First-principles data

- Hf3S4Se2, ultrathin sheet: WC (remark: doubtful) valence band maximum below the vacuum level 5.91 eV
- SnSb2Te4, ultrathin sheet, under an in-plane biaxial strain of -1%: PBE+SOC valence band maximum below the vacuum level 4.60 eV
- SnPtS2Se2, ultrathin sheet: WC (remark: doubtful) valence band maximum below the vacuum level 5.43 eV
- InSe, ultrathin sheet, under an in-plane biaxial strain of +0.75%: HSE06@PBE valence band maximum below the vacuum level 6.34 eV
- CdI2, sheet: DFT-LDA valence band maximum below the vacuum level 6.41 eV
- ordered MoS0.5Se1.5, ultrathin sheet, uniaxial Δa/a0 = +4% at fixed transverse dimensions, with a the shortest lattice vector: HSE (remark: doubtful) valence band maximum below the vacuum level 5.78 eV
- InS, sheet: r²SCAN+D3(BJ) valence band maximum below the vacuum level 6.69 eV
- InBiPF, sheet: HSE (remark: doubtful) valence band maximum below the vacuum level 5.06 eV
- ScInTe3, ultrathin sheet: HSE (remark: doubtful) valence band maximum below the vacuum level 4.64 eV
- ordered Hf0.5Zr0.5Se2, ultrathin sheet, under an in-plane biaxial strain of +2%: GGA-PBEsol valence band maximum below the vacuum level 5.68 eV
- BiSbSeTe2, ultrathin sheet: PBE0@PBE valence band maximum below the vacuum level 5.76 eV
- Bi3SbTe6, ultrathin sheet, under an in-plane biaxial strain of +0.8%: HSE06@PBE valence band maximum below the vacuum level 5.55 eV
- P2Te2S, ultrathin sheet: r²SCAN valence band maximum below the vacuum level 4.62 eV
- PbTiBr6, ultrathin sheet, uniaxial Δa/a0 = +3.2% at fixed transverse dimensions, with a the shortest lattice vector: GGA-PBE valence band maximum below the vacuum level 6.64 eV
- InSb3Te6, ultrathin sheet: HSE06@PBE (remark: doubtful) valence band maximum below the vacuum level 5.02 eV
- VCrCl6, ultrathin sheet: r²SCAN valence band maximum below the vacuum level 6.61 eV
- PbCdBr4, ultrathin sheet, under an in-plane biaxial strain of +0.5%: GGA-PBEsol valence band maximum below the vacuum level 6.71 eV
- ordered ZrS0.5Se1.5, ultrathin sheet, lattice fixed to that of Sn2SSe3: GGA-PBE valence band maximum below the vacuum level 5.89 eV
- Al2BN3, ultrathin sheet, under an in-plane biaxial strain of +2%: PBE+D3 valence band maximum below the vacuum level 5.36 eV
- GeSb2Te4, sheet, on the lattice of SnSb2Te4: GGA-PBE valence band maximum below the vacuum level 5.04 eV
- ordered MoSe1.5Te0.5, ultrathin sheet: GGA-PBEsol (remark: doubtful) valence band maximum below the vacuum level 5.04 eV
- CdCaCl4, ultrathin sheet: PW91 valence band maximum below the vacuum level 8.11 eV
- CdNi2Cl6, ultrathin sheet: PBEsol+U valence band maximum below the vacuum level 7.60 eV
- ordered W0.25Mo0.75S2, ultrathin sheet, uniaxially strained by +3% along a shortest lattice vector: GGA-PBE valence band maximum below the vacuum level 5.78 eV